At the r2SCAN meta-GGA level, LaCN2F (Cmcm) shows a mean Bader charge on lanthanum atoms of 2.25 e, a mean Bader charge on carbon atoms of 1.77 e, a mean Bader charge on nitrogen atoms of -1.60 e and a mean Bader charge on fluorine atoms of -0.82 e.

According to r2SCAN meta-GGA, MgSc3N (P21/m) has a calculated band gap of 0.00 eV.

At the r2SCAN meta-GGA level, Sr2InGa7 (P-4m2) shows an E_f of -0.46 eV atom⁻¹.

At the r²SCAN+rVV10 level, C14H10Br2CuN4 (P21/c) shows a compression modulus of 18 GPa.

According to r²SCAN+rVV10, LiTlPbCl4 (P21/m) has a V_zz at the Pb nucleus of 14.0 ×10²¹ V/m² and a η of the EFG at Pb of 0.46.

At the r2SCAN meta-GGA level, Na5TcO6 (C2/m) shows a calculated smallest direct band-gap energy E_g,dir of 1.82 eV.

According to r2SCAN meta-GGA, Ba2Mn2NpN6 (R-3m) has a d_NN(Mn–N) of 1.71 Å, a d_NN(Np–N) of 2.18 Å and a d_NN(Ba–N) of 3.02 Å.

At the r2SCAN meta-GGA level, LiNO3 (R-3c) shows an effective mass of holes in the a–b plane of 2.9 mₑ and a m_h* (∥ c) of 37 mₑ.

At the r2SCAN meta-GGA level, Pd4La3Ca3 (Amm2) shows an ε_2^inter(3 eV) of 8.9 and an ε_2^inter(5 eV) of 6.2.

At the r2SCAN meta-GGA level, MoNi2Pt (Pnma) shows a mean Bader charge on molybdenum atoms of 1.00 e, a mean Bader charge on nickel atoms of -0.05 e and a mean Bader charge on platinum atoms of -0.89 e.

At the r2SCAN meta-GGA level, indium fluoride (Pnma) shows a d_NN(In–F) of 2.07 Å.

At the r2SCAN meta-GGA level, PdRh2Hf3 (Cmmm) shows a V_zz at the Pd nucleus of -2.08 ×10²¹ V/m², a η of the EFG at Pd of 0.34, a magnitude of e²qQ/h at the Pd site of 33.3 MHz and a highest-frequency Pd NQR line of 9.77 MHz.

At the r2SCAN meta-GGA level, Au2La3N (Cmcm) shows a L* (CIELAB colour) of 72, a CIELAB a* of 1, a CIELAB yellow-blue coordinate b* of 26 and a colour coordinate C* (CIELAB) of 26.

According to r2SCAN meta-GGA, Mg17IrZn11 (Cm) has a calculated band gap of 0.00 eV.

At the r2SCAN meta-GGA level, PdPt3Zn7 (Cmcm) shows a plasma frequency of 4.97 eV, a v_F,rms of 7.31 ×10⁵ m/s, a ρλ of 15.6 ×10⁻¹⁶ Ω m², a minimum plasma energy ħω_p of 4.65 eV, a largest principal value of ω_p of 5.42 eV and a ρ × λ (best axis) of 12.5 ×10⁻¹⁶ Ω m².

According to r²SCAN+rVV10, ReC2O2I2 (R-3) has a spacing between the uppermost valence band and the next one of like spin of 0.01 eV.